First-principles data

formula; symmetry; system; functional; VBM depth below vacuum [eV]; experimental value
LiCaBi; Pnma; (210) surface; DFT (r2SCAN); 4.21; -
(010) ScInS3 surface; No. 36; -; r²SCAN+rVV10; 6.73; -
(10-11) Sr2H3I surface; No. 164; -; DFT (r2SCAN); 4.36; -
GeSi2O6; C2/c; (11-1) surface; DFT (r2SCAN); 8.57; -
(110) zinc-blende CdSe surface; -; -; r²SCAN+rVV10; 5.97; CdSe (phase not stated): ionisation energy 6.62 eV (single crystal, (110) face, 1x1 surface)
Sr3MnTiO7; Cmcm; (010) surface; DFT (r2SCAN); 3.86; -
(100) RbKS surface; No. 62; -; DFT (r2SCAN); 2.64; -
K2LiInF6; Fm-3m; (100) surface; DFT (r2SCAN); 7.38; -
(001) Li2SO4·H2O surface; No. 4; -; r²SCAN+rVV10; 7.29; -
(100) LiSiBO4 surface; No. 82; -; r²SCAN+rVV10; 7.72; -
(01-1) Na4VO4 surface; No. 2; -; DFT (r2SCAN); 2.44; -
(001) InAsO3 surface; No. 62; -; DFT (r2SCAN); 6.30; -
Ba3Al2P4; Pnma; (101) surface; DFT (r2SCAN); 2.61; -
(10-1) K3Ca2SbO6 surface; No. 12; -; DFT (r2SCAN); 3.76; -
(112) YPaO4 surface; No. 141; -; DFT (r2SCAN); 6.60; -
(0001) AlSiS surface; No. 166; -; r²SCAN+rVV10; 4.80; -
(111) CaNbO4 surface; No. 14; -; DFT (r2SCAN); 5.80; -
(100) Cu2SnTe2S surface; No. 36; -; DFT (r2SCAN); 4.63; -
(010) ScAlSe3 surface; No. 40; -; r²SCAN+rVV10; 6.38; -
(10-12) Mg2CdO3 surface; No. 164; -; DFT (r2SCAN); 5.26; -
(0001) Bi2Sn2Te2S3 surface; No. 164; -; r²SCAN+rVV10; 5.05; -
Fe2Ti2O7; C2/m; (111) surface; r²SCAN+U; 6.93; -
(11-20) In2BiSe surface; No. 164; -; r²SCAN+rVV10; 4.65; -
(101) AgCd2AlS4 surface; No. 121; -; r²SCAN+rVV10; 6.06; -